Calculations on YCu3As2 [P-3m1] with LDA yield a calculated band gap E_g of 0.00 eV. With r²SCAN+D3(BJ), we obtain for SnSeS [#164] (4 + 4 superlattice) a cell volume per atom of 24.6 Å³ per atom. Calculations on MgTaAu2 [#123] with r2SCAN yield an E_form of -0.28 eV per atom. Calculations on a two-dimensional crystal of Po2Bi2S (two layers, parallel, Po over Bi) with PBEsol+D3 yield an ionisation energy of 4.81 eV. With r2SCAN, we obtain for NbGeO4 [#113] (2 + 2 superlattice) a theoretical density of 5.958 g/cm^3, an avg. NN distance r_NN of 1.934 Å, a unit-cell edge length a of 4.554 Å, a unit-cell edge length c of 6.169 Å, a mean bond length at the Ge site for 6-fold coordination of 1.933 Å and a mean bond length at the Nb site for 6-fold coordination of 2.030 Å. Calculations on La2Ni2Au [#65] with PET-OMat-S (machine-learned potential) yield an isotropic shear modulus μ (Hill approximation) of 21.27 GPa, an E_VRH of 58.04 GPa, a ν_VRH of 0.364, an aggregate compressional wave velocity V_P of 3.318 km/s, a transverse elastic wave velocity in the polycrystal of 1.532 km/s and a Debye temperature from elastic constants of 184.2 K. Calculations on Bi2VSbO8 [#82] (1 + 1 superlattice) with r2SCAN yield an E_form of -1.78 eV per atom. Calculations on AgCuCoSn [#47] with OFR2 (remark: doubtful: it includes the strain energy of another functional's geometry) yield an E_form of 0.19 eV per atom. Calculations on HfAuGeSi [#129] with WC yield a density of electronic states g(E) within roughly 0.4 eV on either side of the Fermi level of 0.404 states/eV per atom. Calculations on MoRuCo [#194] with LDA (remark: doubtful: the average over energy may be far from the value at the Fermi level itself, and can even change the other way) yield a density of electronic states g(E) within roughly 0.4 eV on either side of the Fermi level of 0.741 states/eV per atom. With HSE06, we obtain for MgSnO3 [Cmcm] a theoretical density of 5.883 g/cm^3, an avg. NN distance r_NN of 2.052 Å, a unit-cell edge length a of 2.993 Å, a lattice parameter b of 9.769 Å, a unit-cell edge length c of 7.376 Å and a mean bond length at the Mg site for 8-fold coordination of 2.326 Å. With HSE06, we obtain for RbAgCdSe2 [#119] an E_form of -0.79 eV per atom. Calculations on MnCoSi [#194] with r2SCAN (remark: doubtful) yield an E_form of -0.39 eV per atom. With EAM (force field), we obtain for Ti2CoAl2 [I4mm] a cell volume per atom of 15.9 Å³ per atom. With r2SCAN, we obtain for MnCu4ZnGa2 [#123] a net magnetic moment μ of 0.46 μ_B/atom. Calculations on ZrNb2Cd [#131] with r²SCAN-L yield a calculated band gap E_g of 0.00 eV. Calculations on MoPt2 [Immm] with PBEsol yield a density of electronic states g(E) within roughly 0.4 eV on either side of the Fermi level of 0.587 states/eV per atom. With MACE-MPA-0 (machine-learned potential), we obtain for ZrPtCuIn [#131] an isotropic shear modulus μ (Hill approximation) of 39.78 GPa, an E_VRH of 108.9 GPa, a C11 of 206.3 GPa, a C12 of 76.21 GPa, a C13 of 129.2 GPa and a C33 of 161.9 GPa. With PBEsol+DMFT, we obtain for ZrRu2Ge2 [#139] a largest long-lived d-shell local moment in the paramagnetic state of 0.000 μ_B, a largest instantaneous d-shell magnetic moment of 1.446 μ_B and a quasi-particle mass in units of the bare band mass of 1.083. With r2SCAN, we obtain for MgHfZr [P21/m] (2 + 2 superlattice) an E_form of 0.04 eV per atom. Calculations on PdNiIn2Bi [#156] with mBEEF yield a calculated band gap E_g of 0.00 eV. Calculations on Hf3Si [#223] with MVS yield a density of electronic states g(E) within roughly 0.4 eV on either side of the Fermi level of 0.965 states/eV per atom. Calculations on Cr2Ir2CoNi [#2] (2 + 2 superlattice) with r2SCAN yield an E_form of 0.02 eV per atom. With r2SCAN, we obtain for HgCu2SbSe2S2 [Cm] (2 + 2 superlattice) a reflectance (589 nm) of 35.17 %, a refractive index at 589 nm of 3.269, an imaginary refractive index (589 nm) of 1.395, a refractive index at 193 nm of 1.898 and an imaginary refractive index (193 nm) of 1.782.